compound, system, method, remark, result
the reaction NH3* + O* → NH2* + OH* on Co/Si-terminated CoSi2(110), -, RPBE//rev-vdW-DF2, not checked against measurements, "surface reaction energy ΔE, each adsorbate in its own cell 0.44 eV"
reaction CH₂CCCH₂CHC* + O* → CH₂CCCHCHC* + OH* on the Ir(211) surface, -, rev-vdW-DF2, not checked against measurements, "surface reaction energy ΔE, each adsorbate in its own cell -0.04 eV"
"Si(100)-(2×1), with one H on each dimer atom", "reaction Si-H* + HfCp2Me2 → Si-Me* + HfH(C5H5)2Me (HfCp2Me2 = bis(cyclopentadienyl)dimethylhafnium), 1.18 nm² cell", r²SCAN+rVV10, not checked against measurements, "reaction energy before product desorption, relative to the separated reactants -0.64 eV; ΔE, separated reactants → separated products -0.15 eV; gaseous product desorption energy 0.48 eV"
reaction CCHCHO* + O* → CCHCO* + OH* on the Co(0001) surface, -, rev-vdW-DF2, not checked against measurements, "surface reaction energy ΔE, each adsorbate in its own cell 0.31 eV"
bare AlN(10-10), "etch step *AlCl + HCl(g) → *AlCl-Cl + H (on 1 N) (HCl splitting its H-Cl bond; once the site has reacted with 1 HCl), 0.93 nm² cell", r²SCAN+rVV10, not checked against measurements; other bonds change too; the product isn't quite the equation's, energy of reaction (infinitely separated reactants to product) -2.94 eV
bare (110) face of molybdenum, "reaction [C4H9S]* + TaCl5 → Cl* + [C4H9S]TaCl4* at a full inhibitor layer of butanethiol (bound by BuSH → C4H9S* + ½ H2; 5.9 per nm²), less one molecule per cell,, cell footprint 1.54 nm²", r²SCAN+rVV10, not checked against measurements; other bonds change too, "reaction energy before product desorption, relative to the separated reactants -2.01 eV"
*CH₃C(N)NC(CH₂)CH₂O → *CH₃C(N)NC(CH₂)CH₂ + *O over Cu(111), -, RPBE//rev-vdW-DF2, not checked against measurements, "surface reaction energy ΔE, each adsorbate in its own cell 0.35 eV"
amorphous SiCN:H with a hydrogen content of 39 at.% (simulation cell Si₃₆N₂₂C₂₈H₅₄), "reaction Si-CH3 + H2O → Si-OH + CH4 of one molecule with one Si-CH3 bond, site selected as typical, Si–C distance 1.86 Å, first shell of 2 N and 2 C for the attacked Si, 3 H and 1 Si for the leaving C, Si–C–neighbor angles 110°, 110°, 113°", r²SCAN on r²SCAN+rVV10 geometries, the same calculation in r2SCAN+rVV10 missed its lab check on reaction energies; the glass is a bond-switching model, "ΔE_rxn (vs. free molecule + empty glass, by-product removed to the gas phase, negative = favourable) -1.29 eV"
"otherwise adsorbate-free Si₀.₇₅Ge₀.₂₅(001) 2×1 surface, epitaxially strained to Si (−1.0%)", "reaction Cl* + H* → HCl(g) (recombinative desorption) at neighbouring atoms of two dimers in one row (Si-Cl and Ge-H), cell cross-section 2.36 nm² parallel to the surface", RPBE//r²SCAN+rVV10, not checked against measurements; one random arrangement of the alloy, ΔE to the non-interacting products (reaction energy) 1.51 eV
HCOOH* dissociation into HCO* and OH* on Rh(111), -, rev-vdW-DF2, not checked against measurements, "surface reaction energy ΔE, each adsorbate in its own cell -0.04 eV"
"amorphous Si2N2O with 1.7 NH2, 3.4 OH and 3.4 NH per nm²", "reaction BuSH → SBu* + H* (by S-H scission, opening one of the surface's Si-N bonds; BuSH = butanethiol), 1.18 nm² cell", rev-vdW-DF2//r²SCAN+rVV10, not checked against measurements; its edge-sharing tetrahedra may be unusually reactive; one patch of a glass that a learned potential made; the slab has a lower form, "reaction energy before product desorption, relative to the separated reactants -0.80 eV"
amorphous HfO2 with 6.7 OH per nm², "reaction [C4H10O3P]H* + Ru(EtCp)2 → [C4H10O3P]Ru(EtCp)* + EtCpH (Ru(EtCp)2 = bis(ethylcyclopentadienyl)ruthenium) at a full inhibitor layer of butylphosphonic acid (bound by BuPO3H2 + OH* → PC4H10O3* + H2O; 3.3 per nm²), 1.19 nm² cell", rev-vdW-DF2//r²SCAN+rVV10, not checked against measurements; one patch of a glass that a learned potential made, "reaction energy before product desorption, relative to the separated reactants 1.07 eV; ΔE, separated reactants → separated products 1.86 eV"
reaction Sc(acac)2* → Sc(acac)* + acac* on Al/Sc-terminated Al3Sc(111), acac: acetylacetonate, optB88-vdW//rev-vdW-DF2, this method puts whole depositions too far uphill, "surface reaction energy ΔE, each adsorbate in its own cell 0.67 eV"
"breakdown of surface-bound CH₂C(C)CHCHC to adsorbed CHCHC and CH₂CC fragments on (010)-oriented ScSi (Sc/Si surface termination, unit cell edges c < a < b)", -, RPBE//rev-vdW-DF2, not checked against measurements, "surface reaction energy ΔE, each adsorbate in its own cell 0.21 eV"
the reaction WOBr* → WO* + Br* on W(110), -, RPBE//rev-vdW-DF2, this method puts whole depositions too far uphill, "surface reaction energy ΔE, each adsorbate in its own cell 0.55 eV"
reaction Ti(N(CH3)2)3(NH3)(Cp)* → Ti(HN(CH3)2)(N(CH3)2)2(NH2)(Cp)* on N/Ti-terminated TiN(100), -, RPBE//rev-vdW-DF2, this method puts whole depositions too far uphill, "surface reaction energy ΔE, each adsorbate in its own cell -0.17 eV"
the reaction CNH2* → CNH* + H* on Al/Ir-terminated IrAl(110), -, optB88-vdW//rev-vdW-DF2, not checked against measurements, "surface reaction energy ΔE, each adsorbate in its own cell -0.18 eV"
"native cobalt oxide, modelled as wurtzite CoO(0001) with 5.7 bridging OH/nm²", "reaction MoCl5 → MoCl5* (between the inhibitors) at a full inhibitor layer of aniline (bound by aniline + OH* → C6H6N* + H2O; 3.6 per nm²), cell footprint 1.40 nm²", r²SCAN+rVV10, not checked against measurements, "reaction energy before product desorption, relative to the separated reactants -2.76 eV"
"fluorinated alpha-Al₂O₃(0001), 15.3 F/nm²", "ligand transfer F* + CCl4 → Cl* + CFCl3, which hands Cl to a top Al atom (originally bonded to 3 O and 3 F), simulation cell with a 1.37 nm² cross-section parallel to the surface", rev-vdW-DF2//r²SCAN+rVV10, not checked against measurements; a surface atom is also pulled from its site; the product has a lower form, "E_rxn, isolated reactants to isolated products 2.33 eV; energy change on desorption of the gaseous product 0.28 eV"
Ta(110) at zero adsorbate coverage, "etch step CCl4(g) → CCl (on 4 Ta) + 3 Cl (each on 3 Ta) (CCl4 breaking its C-Cl bond), simulation cell with a 1.23 nm² cross-section parallel to the surface", rev-vdW-DF2//r²SCAN+rVV10, not checked against measurements, product energy with respect to the separated reactants -10.43 eV
dissociation of Mo(HBr)N* into MoN* and HBr* on Mo/N-terminated β-Mo₂N(001), -, rev-vdW-DF2, this method puts whole depositions too far uphill, "surface reaction energy ΔE, each adsorbate in its own cell 0.24 eV"
dissociation of adsorbed SiI₃CH₃ into SiI₂CH₃* and I* on Si-terminated t-WSi₂(112) (tetragonal), -, r²SCAN+rVV10//rev-vdW-DF2, not checked against measurements, "surface reaction energy ΔE, each adsorbate in its own cell -1.71 eV"
Mo(PF₃)₅(ads) → Mo(PF₃)₄(ads) + PF₃(ads) on Si-terminated t-MoSi₂(112), -, RPBE//rev-vdW-DF2, this method puts whole depositions too far uphill; the surface itself rearranges, "surface reaction energy ΔE, each adsorbate in its own cell 0.41 eV"
reaction of adsorbed NH₃ with adsorbed Cl to give adsorbed NH₂ and HCl on silicon-terminated PtSi(011) (lattice constants b < a < c), -, optB88-vdW//rev-vdW-DF2, not checked against measurements, "surface reaction energy ΔE, each adsorbate in its own cell 1.27 eV"